Simulation summary

r2SCAN+rVV10 predicts that the reaction O-SiMe3* + NH2 → O-SiMe2(CH2)* + NH3 (hydrogen abstraction by a radical; following O-H* + SiMe3(NMe2) → O-SiMe3* + HNMe2; the grafted Si is bonded to one O of the surface) on α-cristobalite SiO2(101) with 4.9 single silanols per nm² (1.63 nm² cell) (remark: not checked against measurements; depends on whether the radical takes a hydrogen bond) has an Ea from the adsorbed state of 0.65 eV, an ETS − E(separated reactants) of 0.16 eV and a reverse barrier height with respect to the products in their adsorbed state of 0.68 eV.
HSE06-D3(BJ)//r2SCAN+rVV10 predicts that the reaction SiH2* → Si* + H2(g) (elimination from an adsorbed fragment; the group's H leaves with one of its own H atoms) bridging the two atoms of one dimer (Ge and Ge) on otherwise bare Si(001)-2×1 with a single-atomic-layer Ge termination (periodic surface cell, 2.36 nm²) (remark: not checked against measurements; a higher saddle may lie on the way) has an activation energy of 1.79 eV and a reverse barrier height with respect to the products in their adsorbed state of 0.33 eV.
ωB97M-V//r2SCAN+rVV10 predicts that the etch step (*Si)GeH2F + HF(g) → *SiH + GeH2F2(g) (HF breaking the last Ge-Si back bond) on Si(111) with one H on each top Si atom (1.15 nm^2 surface supercell) (remark: r2SCAN+rVV10 missed its lab check on barriers) has an Ea from the adsorbed state of 2.01 eV, an ETS − E_separated reactants of 1.61 eV and an energy barrier of the back reaction from the adsorbed products of 1.93 eV.
RPBE//r2SCAN+rVV10 predicts that the etch step (*N)2(*NH)SiH + HF(g) + H2O(g) → (*N)2(*NH)SiF + H2(g) + H2O(g) (HF replacing H, with H2O as the proton's relay) on β-Si3N4(0001) with 6.0 Si-H and 6.0 NH per nm² (1.50 nm^2 surface supercell) (remark: r2SCAN+rVV10 missed its lab check on barriers) has an Ea from the adsorbed state of 1.75 eV, an ETS − E_separated reactants of 1.43 eV and an energy barrier of the back reaction from the adsorbed products of 2.75 eV.